| crystal | space group | case | method | remark | result |
|---|---|---|---|---|---|
| orthorhombic Ni₃PtSi₄ | No. 36 | sheared by +2.25% between the [100] and [010] axes | GFN1-xTB (tight binding) | doubtful: it relaxed to a cell whose proportions differ from the given one's by over 8% | energy relative to the unstrained structure 0.464 meV atom⁻¹; stress in shear 0.478 GPa |
| In2Al2STe3 | P3m1 | +2% biaxial strain in the (0001) plane | MACE-MPA-0+D3(BJ) (machine-learned potential) | - | energy relative to the unstrained structure 5.385 meV atom⁻¹; average of the two in-plane principal stresses (tension taken as positive) 1.369 GPa |
| W2C | P-31m | -2% biaxial strain in the (11-20) plane | MACE-MPA-0 (machine-learned potential) | - | energy relative to the unstrained structure 17.91 meV atom⁻¹; average of the two in-plane principal stresses (tension taken as positive) -11.55 GPa |
| monoclinic NiHf₂Si₂ | No. 12 | +2.4% (001) biaxial strain, out-of-plane dimension fixed | PET-OMat-S (machine-learned potential) | - | energy relative to the unstrained structure 20.79 meV atom⁻¹; average of the two in-plane principal stresses (tension taken as positive) 8.350 GPa |
| L12 TiPt3 | Pm-3m | -3% uniaxial strain along [110], other dimensions held | r²SCAN | - | energy relative to the unstrained structure 20.82 meV atom⁻¹; uniaxial tensile stress (negative in compression) -15.44 GPa |
| monoclinic Pt₂Ge₂TeSe | No. 4 | uniaxial strain ∥ [010]: -2% | PET-OMAD-S (machine-learned potential) | - | energy relative to the unstrained structure 4.472 meV atom⁻¹; uniaxial tensile stress (negative in compression) -3.726 GPa |
| tetragonal Li₄OBr₂ | No. 139 | biaxially strained by +1% in the (110) plane | GGA-PBEsol | - | energy relative to the unstrained structure 0.649 meV atom⁻¹; average of the two in-plane principal stresses (tension taken as positive) 0.724 GPa |
| monoclinic Nb₂O₅ | No. 12 | sheared by +3.38% between the [100] and [010] axes | PET-OMAD-S (machine-learned potential) | - | energy relative to the unstrained structure 2.026 meV atom⁻¹; stress in shear 1.054 GPa |
| monoclinic NiRu₃W₂ | No. 8 | biaxially strained by -1.2% in the (100) plane | PET-MAD-S 1.6 (machine-learned potential) | - | energy relative to the unstrained structure 4.879 meV atom⁻¹; average of the two in-plane principal stresses (tension taken as positive) -4.198 GPa |
| tetragonal TaCo₂Si₂ | No. 139 | biaxially strained by +2.4% in the (100) plane | PET-OMat-S (machine-learned potential) | - | energy relative to the unstrained structure 13.17 meV atom⁻¹; average of the two in-plane principal stresses (tension taken as positive) 6.768 GPa |
| hexagonal VRbBr₃ | No. 194 | uniaxial strain ∥ [11̄00]: -1.5% | MACE-MPA-0 (machine-learned potential) | - | energy relative to the unstrained structure 0.567 meV atom⁻¹; uniaxial tensile stress (negative in compression) -0.376 GPa |
| orthorhombic Cu₄Y₃Ge₄ | No. 71 | uniaxial strain ∥ [001]: +3% | r²SCAN | - | energy relative to the unstrained structure 8.863 meV atom⁻¹; uniaxial tensile stress (negative in compression) 5.232 GPa |
| hexagonal GaV₂C | No. 194 | biaxially strained by -1% in the (0001) plane | CHGNet 0.3.0 (machine-learned potential) | - | energy relative to the unstrained structure 1.097 meV atom⁻¹; average of the two in-plane principal stresses (tension taken as positive) -1.690 GPa |
| monoclinic Y₆As₂SbBi₃ | No. 12 | uniaxial strain ∥ [100]: -1.5% | PET-MAD-S 1.6 (machine-learned potential) | - | energy relative to the unstrained structure 2.415 meV atom⁻¹; uniaxial tensile stress (negative in compression) -1.807 GPa |
| orthorhombic NiCo₂Fe₅ | No. 35 | uniaxial strain ∥ [100]: -1% | EAM (force field) | - | energy relative to the unstrained structure 0.268 meV atom⁻¹; uniaxial tensile stress (negative in compression) -0.737 GPa |
| CuAu-ordered Ga₂PAs | - | +2% (001) biaxial strain, out-of-plane dimension fixed | WC | - | energy relative to the unstrained structure 9.267 meV atom⁻¹; average of the two in-plane principal stresses (tension taken as positive) 3.261 GPa |